Calculated properties

Calculations on gaseous SiH(OEt)3 (name: triethoxysilane) with G0W0@ωB97X-D3(BJ)//ωB97X-D3(BJ) yield a BE of occupied level 13 (levels counted from the highest, degeneracies grouped) of 16.2 eV, a BE of occupied level 14 (levels counted from the highest, degeneracies grouped) of 16.8 eV and a BE of occupied level 15 (levels counted from the highest, degeneracies grouped) of 18.1 eV.
Calculations on Mn on Al's site in Al4Sb3As (P-43m) (an ordered alloy) with r2SCAN+rVV10 with HSE06 band edges (remark: not converged with the cell's size; spin-orbit coupling matters here, and is left out; less sure for a partly filled d or f shell; this method missed its lab check) yield a trap level E_t − E_v (-1/0) of 0.37 eV and a trap depth E_c − E_t (-1/0) of 1.05 eV.
Calculations on an O atom (bonded to 1 In and 2 Ga; 2.51 Å from the defect) at an O vacancy holding two H (charge +2; as one H on metal and a hydroxyl; the missing O was bonded to 2 Ga and 1 Zn; nearest metals Ga at 1.8 Å, Ga at 1.9 Å, Zn at 2.6 Å, Ga at 2.9 Å and Ga at 3.7 Å) in amorphous In-Ga-Zn oxide (In:Ga:Zn = 1:4:1) with DFT (r2SCAN) (remark: such values missed their lab check; a learned potential made the glass) yield a C_Q (e²qQ/h) of ¹⁷O of 5.62 MHz and a η_Q of 0.68.
Calculations on the reaction Mo((CH3)3CN)2(N(CH3)2)2* → Mo(CH3C(CH2)(CH3)N)((CH3)3CN)(N(CH3)2)2* + H* on Mo(110) precovered with 9.1 CO per nm² (1.75 nm² cell) with r2SCAN+rVV10//rev-vdW-DF2 (remark: the same calculation in rev-vdW-DF2 missed its lab check on clean surfaces' barriers; the barrier may be far too high, as the path may not begin at the reactant's lowest pose; it binds differently on the clean surface) yield a transition-state destabilisation relative to the clean surface, both energies referenced to the gas (positive = less stable) of 4.60 eV.
Calculations on the reaction cyclo[CH2CH2CH2CHCH]* → cyclo[CH2CH2CHCHCH]* + H* on Mo/N-terminated β-Mo2N(001) with rev-vdW-DF2 (remark: this method missed its lab check) yield a barrier height from the adsorbed reactant to the transition state of 0.26 eV and an E_TS − E(gas-phase reactant) of -1.40 eV.
With hybrid DFT (HSE06), we obtain for a Cu_Ga center in luzonite-type Ga3AlAs4 (atomically ordered alloy) a d_NN(Cu–As) at q = 0 of 2.36 angstrom, a Δr(Cu) from the lattice site, q = 0 of 0.08 angstrom, a d_NN(Cu–As) at q = -1 of 2.39 angstrom, a Δr(Cu) from the lattice site, q = -1 of 0.02 angstrom, a d_NN(Cu–As) at q = -2 of 2.38 angstrom and a Δr(Cu) from the lattice site, q = -2 of 0.00 angstrom.
With LAK on r2SCAN geometries, we obtain for a Ga atom (bonded to 4 O at 1.82 to 1.95 Å) in amorphous In-Ga-O with In:Ga = 1:5 (quenched sample no. 4, free of defects) (remark: such values missed their lab check; a learned potential made the glass) a ⁷¹Ga quadrupolar coupling constant C_Q of 26.9 MHz.
Calculations on gaseous Ti(NH2)2(NMe2) (name: diamido(dimethylamido)titanium) with binary-encounter-Bethe (BEB) theory on G0W0 levels//ωB97X-D3(BJ) (remark: not checked against measurements) yield a maximum total EI cross section of 19.1 Å² and an electron ionization (EI) cross-section peak energy of 74 eV.
Calculations on SiCl adsorbed on Si-terminated TaSi2(10-12) precovered with 11.8 Si per nm² (1.53 nm² cell) with r2SCAN+rVV10//rev-vdW-DF2 (remark: the same calculation in rev-vdW-DF2 missed its lab check on clean surfaces; the surface itself rearranges; the layer rearranges into a higher form than its reference, and a lower one may exist) yield a ΔE_form with SiH4, HCl and H2 gases as the energy reference of -1.38 eV and a ΔΔE_ads vs. clean surface (positive = weaker binding) of 0.22 eV.
With r2SCAN with semicore states, we obtain for an O atom (bonded to 2 In, 1 Ga and 1 Zn at 2.01 to 2.27 Å) in amorphous oxide with a metal composition of In:Ga:Zn = 2:1:2 (quenched sample no. 5, free of defects) (remark: such values missed their lab check; a learned potential made the glass; the sign means little, as η is near 1) a C_Q (e²qQ/h) of ¹⁷O of -1.96 MHz.
With PBEsol on HSE06 geometries, we obtain for an Au_Mg center in cubic MgO (Fm-3m) (charge +1, spin 1, about Oh symmetry, nucleus: Mg with 6 O at 2.06 to 2.10 Å, 4.26 Å from the atom with the most spin, mean of 6 alike) (remark: the isotropic part lacks core polarization) a ²⁵Mg Fermi contact term a_iso of -1.83 MHz and an anisotropic ²⁵Mg hyperfine coupling constant b (A∥ = a + 2b) of -0.29 MHz.
Calculations on a regular O atom near the interface of nitrided SiO2 on the polar faces of 4H-SiC (1.5 Å into the amorphous SiO2 from interface 2, the C face, (000-1), of 4H-SiC against nitrided SiO2, total charge +1, reaction: H in a bond of the channel → H on the interface's O) with hybrid DFT (HSE06) (remark: one path at one site in one model; not checked against measurements) yield a forward energy barrier of 0.52 eV, a barrier height for the reverse reaction of 1.65 eV and a reaction energy (negative = exothermic) of -1.13 eV.